Calculated properties

* BaNa2Cs2F7 (C2/m, #12): HSE06 theoretical smallest direct gap 1.00 eV